Calculated properties

r²SCAN gives Ca on Zr's site next to Si on Zr's site in monoclinic ZrO2 (P21/c) (charge -2, C1 symmetry, local vibrational mode: the 3rd highest of 3) (remark: its lab check passed, but had no case like this; may lie within the host's longitudinal optical band) a ²⁸Si→³⁰Si isotope shift of the harmonic frequency for the defect's Si atom of -7.5 cm-1. r²SCAN gives the hydrogen-niobium pair (H<sub>i</sub>–Nb<sub>W</sub>) in tungstenite (tungsten disulfide) (P6<sub>3</sub>/mmc) (2H polytype, at the measured lattice, charge 0, C2v symmetry, local vibrational mode: the 2nd highest of 5) a H→D isotope shift of the defect's harmonic vibrational frequency of -463.4 cm-1 and a ratio of harmonic wavenumbers before and after replacing the H atom in the defect with deuterium of 1.411. r²SCAN gives Cd on Ga's site next to interstitial F in wurtzite GaN (P63mc) (charge -1, C1 but nearly Cs symmetry, local vibrational mode: the highest of 8, mostly of atoms other than the defect's F) a change in harmonic vibrational frequency upon ¹⁵N labeling of one ¹⁴N located 2.34 Å from the F of the defect of -23.1 cm-1. r²SCAN predicts that Mg on Ga's site next to Si on Ga's site in β-Ga2O3 (C2/m) (charge 0, at a 6-fold site of Ga and a 4-fold site of Ga, C1 symmetry, local vibrational mode: the highest of 4, mainly a stretch of O-Si) (remark: its lab check passed, but had no case like this) has a ²⁸Si→³⁰Si isotope shift of the harmonic frequency for the defect's Si atom of -12.1 cm-1 and a harmonic wavenumber shift Δν for ¹⁸O-for-¹⁶O substitution at one oxygen atom 1.63 Å from the defect's silicon of -24.0 cm-1. r²SCAN predicts that P on Si's site next to a vacancy of Si in 4H-SiC (P63mc) (4H polytype, charge -2, C1 but nearly Cs symmetry, local vibrational mode: the highest of 3 found about its light atoms, mainly a stretch of C-P) has an isotopic shift Δω in the harmonic approximation (¹³C relative to ¹²C at a site 1.69 Å from the P of the defect) of -26.9 cm-1. r²SCAN gives O on As's site next to O on As's site in zinc-blende GaAs (F-43m) (charge +2, C2v symmetry, local vibrational mode: the 5th highest of 6, shared by the defect's O and O) a change in harmonic vibrational wavenumber when oxygen-18 replaces both oxygen-16 atoms of the defect of -12.0 cm-1.